DFT results

Q: What does DFT (LDA) give for Sc4CoPd2Zn (R-3m) (remark: doubtful: it includes the strain energy of another functional's geometry)?
A: The formation energy is -0.63 eV per atom.

Q: What does DFT (PBEsol) give for ordered GaP0.8As0.2 (R-3m)?
A: The formation energy is -0.07 eV per atom.

Q: What does HSE06+D3(BJ) give for TiVSn2S8 (P-3m1) (remark: doubtful: it includes the strain energy of another functional's geometry)?
A: The formation energy is -0.90 eV per atom.

Q: What does rVV10 give for Ca2NiAu3Ga4 (P-4m2) (remark: doubtful: it includes the strain energy of another functional's geometry)?
A: The formation energy is -0.49 eV per atom.

Task: estimate the WC result for CdZn4Se4Te (R3m) (remark: doubtful: it includes the strain energy of another functional's geometry).
Answer: formation energy -0.50 eV per atom

Task: estimate the DFT (r2SCAN) result for La4CoRh5Sn4 (Pm) (remark: doubtful: it includes the strain energy of another functional's geometry).
Answer: formation energy -0.63 eV per atom

Q: What does DFT (PBEsol) give for Y3Ag4Al2 (C2/m)?
A: The formation energy is -0.40 eV per atom.

Q: What does DFT (LDA) give for NpAu2Si2 (I4/mmm)?
A: The formation energy is -0.15 eV per atom.

Task: estimate the DFT (PBEsol) result for Ta2Mn3Au (P63/mmc).
Answer: formation energy -0.14 eV per atom

Q: What does DFT (PBEsol) give for Sn2Cd4Se3Te3 (Cm)?
A: The formation energy is -0.30 eV per atom.

Task: estimate the PET-OMat-S+D3(BJ) (machine-learned potential) result for SnSSe (Ima2).
Answer: formation energy -0.31 eV per atom

Task: estimate the DFT (r2SCAN) result for Ni2Cu (Immm).
Answer: formation energy 0.06 eV per atom

Q: What does PET-OMat-S (machine-learned potential) give for W4Pd5Pt3 (C2)?
A: The formation energy is -0.21 eV per atom.

Q: What does DFT (PBEsol) give for SnBi2PbO6 (R3)?
A: The formation energy is -1.35 eV per atom.

Q: What does PET-OMAD-S+D3(BJ) (machine-learned potential) give for C12H16ZnN2S8 (C2/m)?
A: The formation energy is -0.04 eV per atom.

Q: What does MACE-MPA-0 (machine-learned potential) give for Sr4La4Sb3As (Amm2)?
A: The formation energy is -0.88 eV per atom.